compound; space group; case; method; result
In2Al2NSb3; R3m; -; DFT (r2SCAN); lowest optical phonon at the zone centre (negative if imaginary) -191.6 cm⁻¹
triclinic Sn₂PbZnP₃Sb; No. 1; -0.5% biaxial strain in the (100) plane; hybrid DFT (HSE06); calculated smallest direct gap 1.103 eV
cubic Pt₃Ru; No. 221; -; DFT (PBEsol); "density of states within about 0.4 eV of the Fermi level 1.419 states/eV per atom; shear modulus (Hill average) 121.6 GPa; Young's modulus (Hill average) 321.7 GPa; highest zone-centre vibration of the computed cell 200.8 cm⁻¹; energy of mixing from Pt and Ru in the Fm-3m structure 34.55 meV/atom; Poisson's ratio (Hill average) 0.323"
tetragonal In₂B₂P₃As; No. 115; -; DFT (r2SCAN); volume 18 Å³ per atom